r2SCAN+rVV10 gives a gain peak (mostly the symmetric Ge-H stretch of GeH2 bonded to two Ge) in the infrared difference spectrum (after less before, reacting groups only, field normal to the surface, 20 cm-1 line width) of the step Ge2H6(g) → Ge2H5* + H* (at the two atoms of one dimer (bare Ge and bare Ge)) on Si(001)-(2×1):H surface (termination intact outside the sites involved) (2.4 nm² cell) (remark: the product may have lower forms) a harmonic frequency ω of 2106 cm^-1.

PBEsol predicts that a defect pair of a chlorine-on-selenium substitution and interstitial hydrogen in 2H-tungsten diselenide (2H polytype, at the measured lattice, charge -1, Cs symmetry, local vibrational mode: the highest of 3) has a harmonic frequency ω of 1394 cm^-1.

r2SCAN+rVV10 gives the band of the antisymmetric deformation of CH3 bonded to N (the lower in wavenumber of 2 such; 2 modes per cell) at the reacting site after the step SiMe3* → SiMe2* + Me* (earlier: SiMe3(NMe2) dissociates at its bond to NMe2) on clean Ru(0001) (1.0 nm² cell) (remark: such values missed their lab check in r2SCAN+rVV10; the product may have lower forms) an intensity-weighted centroid of the harmonic frequencies of 1389 cm^-1 and a harmonic wavenumber after deuteration (H → D) of 997 cm^-1.

HSE06 at r2SCAN's lattice gives a defect pair of a nitrogen-on-arsenic substitution and an arsenic-site vacancy in zinc-blende gallium arsenide (charge +3, Cs symmetry, local vibrational mode: the 2nd highest of 3) an ω_harm (64-site cell, 1 k-point) of 457 cm^-1.

r2SCAN+rVV10 predicts that the band of the Hf-H stretch of HfH bonded to four O (one mode per cell) at the reacting site after the step O-Hf(OMe)3* → O-HfH(OMe)2* + H2C=O (earlier: Hf(OMe)4 monomer binds at O-H and loses OMe as MeOH) on OH-terminated α-cristobalite SiO₂(101) with 4.9 single Si-OH groups per nm² (1.6 nm² cell) (remark: such values missed their lab check in r2SCAN+rVV10; the product may have lower forms) has a harmonic frequency ω of 1726 cm^-1, a 0→1 transition wavenumber (Morse oscillator estimate) of 1675 cm^-1 and a harmonic wavenumber after deuteration (H → D) of 1227 cm^-1.

rev-vdW-DF2 predicts that the band of the bend of OH bonded to two Hf (the higher in wavenumber of 2 such; 2 modes per cell) at the reacting site before the step O-H* + ZrCl4 → O-ZrCl3* + HCl on hydroxylated m-HfO₂(-111) with 2.3 terminal and 2.3 bridging OH groups per nm² (1.3 nm² cell) (remark: such values missed their lab check in r2SCAN+rVV10) has an intensity-weighted centroid of the harmonic frequencies of 1075 cm^-1.

PBEsol predicts that a defect pair of carbon at a substitutional site and interstitial hydrogen in diamond-cubic germanium (at the measured lattice, charge 0, C3v symmetry, local vibrational mode: the 3rd highest of 4, 2-fold degenerate) has an ω_harm (64-site cell, 1 k-point) of 538 cm^-1.

PBEsol gives the band of the torsion of OH bonded to Ga (one mode per cell) at the reacting site before the step O-H* + AlMe3 → O-AlMe2* + CH4 on OH-terminated amorphous InGaZnO₄ (6.9 OH nm⁻²) (1.2 nm² cell) (remark: such values missed their lab check in r2SCAN+rVV10; one small patch, and a learned potential made the glass) a harmonic frequency ω of 576 cm^-1.

PBEsol predicts that the band of the Si-N stretch of NH2 bonded to Si (2 modes per cell) at the reacting site before the step N-H* + SiMe2(NMe2)2 → N-SiMe(NMe2)2* + CH4 on (0001) face of beta-Si₃N₄ carrying 6.0 NH₂ sites and 6.0 NH sites per nm² (1.5 nm² cell) (remark: such values missed their lab check in r2SCAN+rVV10) has an intensity-weighted centroid of the harmonic frequencies of 826 cm^-1.

r2SCAN predicts that a defect pair of an arsenic-on-nitrogen substitution and a phosphorus-on-nitrogen substitution in α-gallium nitride (charge 0, C1 symmetry, local vibrational mode: the 3rd highest of 3, mainly a stretch of Ga-P, in a phonon gap) (remark: its lab check passed, but had no case like this) has a harmonic frequency ω of 474 cm^-1.

PBEsol predicts that the band of the Si-O stretch of OH bonded to Si (mixed with the bend of OH bonded to Si; motion of the slab's own bonds; the higher in wavenumber of 2 such; 3 modes per cell) at the reacting site before the step O-H* + HfCl4 → O-HfCl3* + HCl on Si0.5Ge0.5(100), with OH on each dimer's Si and H on its Ge, on alternate sides of the row (1.2 nm² cell) (remark: one random arrangement of the alloy) has an intensity-weighted centroid of the harmonic frequencies of 857 cm^-1.

r2SCAN+rVV10 gives the band of the bend of CH bonded to two C and Ru (mixed with the C-C stretch of CH bonded to two C and Ru; the 2nd highest in wavenumber of 5 such; 2 modes per cell) at the reacting site after the step O-H* + RuCp2 → O-Ru(C5H5)* + CpH on hydroxyl-covered (0001) face of alpha-Al₂O₃ with 15.3 bridged OH groups/nm² (1.4 nm² cell) (remark: such values missed their lab check in r2SCAN+rVV10; the product may have lower forms) an intensity-weighted centroid of the harmonic frequencies of 1054 cm^-1.

r2SCAN+rVV10 gives the band of the Ir-H stretch of IrH bonded to 9 Ir (one mode per cell) at the reacting site after the step GeH4 → GeH3* + H* on clean Ir(111) (1.0 nm² cell) (remark: such values missed their lab check in r2SCAN+rVV10; the product may have lower forms) a harmonic frequency ω of 2194 cm^-1, a 0→1 transition wavenumber (Morse oscillator estimate) of 2110 cm^-1 and a harmonic wavenumber after deuteration (H → D) of 1555 cm^-1.

PBEsol at r2SCAN's lattice predicts that a defect pair of a phosphorus-on-silicon substitution and interstitial fluorine in 4H-silicon carbide (4H polytype, charge 0, Cs symmetry, local vibrational mode: the 2nd highest of 2 found about its light atoms, mostly of atoms other than the defect's P and F, in a phonon gap) (remark: its lab check passed, but had no case like this; further local modes may be missing) has a harmonic frequency ω of 665 cm^-1.

HSE06 at r2SCAN's lattice predicts that a defect pair of a boron-on-beryllium substitution and a boron-on-beryllium substitution in α-beryllium oxide (charge 0, C1 symmetry, local vibrational mode: the highest of 2, mainly a stretch of O-B) (remark: its lab check passed, but had no case like this) has a harmonic frequency ω of 1215 cm^-1.

r2SCAN+rVV10 predicts that a loss peak (mostly the N-H stretch of weakly hydrogen-bonded NH bonded to three Al) in the infrared difference spectrum (after less before, reacting groups only, field normal to the surface, 20 cm-1 line width) of the step O-H* + MoO2Cl2 → O-MoO2Cl* + HCl on AlN(10-10), with one OH on each top Al and one H on each top N (0.9 nm² cell) (remark: the product may have lower forms) has a harmonic frequency ω of 3331 cm^-1.

r2SCAN+rVV10 predicts that the band of the skeletal bend at C bonded to three C and Ru (the 3rd highest in wavenumber of 3 such; 2 modes per cell) at the reacting site after the step Ru(dmbd)(CO)3 → Ru(dmbd)(CO)2* + CO* (dmbd = 2,3-dimethylbutadiene) on clean Mo(110) (1.1 nm² cell) (remark: such values missed their lab check in r2SCAN+rVV10; the product may have lower forms) has an intensity-weighted centroid of the harmonic frequencies of 434 cm^-1 and a harmonic wavenumber after deuteration (H → D) of 387 cm^-1.

PBEsol predicts that a defect pair of a rhenium-on-molybdenum substitution and interstitial hydrogen in 2H-molybdenum disulfide in P6₃/mmc, hexagonal (2H polytype, at the measured lattice, charge 0, Cs symmetry, local vibrational mode: the 3rd highest of 3, a bend or wag of H across its bond to S) has a harmonic frequency ω of 670 cm^-1.

r2SCAN gives a defect pair of an aluminum-on-indium substitution and a silicon-on-indium substitution in bixbyite indium oxide in Ia-3, cubic (charge +1, C1 symmetry, local vibrational mode: the 4th highest of 8 found about its light atoms, mainly a stretch of O-Si) (remark: its lab check passed, but had no case like this; the structure may be metastable in r2SCAN; the defect has a further local mode, which wasn't calculated) a harmonic frequency ω of 707 cm^-1, an ω_harm (defect ²⁸Si → ³⁰Si) of 703 cm^-1 and a harmonic vibrational frequency with ¹⁸O substituted for ¹⁶O at an O site 1.70 Å from the defect Si atom of 695 cm^-1.

RPBE predicts that a defect pair of a carbon-on-sulfur substitution and a nitrogen-on-sulfur substitution in tungstenite (tungsten disulfide) in P6₃/mmc, hexagonal (2H polytype, at the measured lattice, charge -1, C3v symmetry, local vibrational mode: the 2nd highest of 4, shared by the defect's C and N) has a harmonic frequency ω of 627 cm^-1.

RPBE at r2SCAN's lattice predicts that a defect pair of a phosphorus-on-silicon substitution and interstitial hydrogen in zircon (ZrSiO₄) (charge -2, C1 symmetry, local vibrational mode: the highest of 2, mainly a stretch of P-H) (remark: the structure may be metastable in r2SCAN) has a harmonic frequency ω of 2447 cm^-1.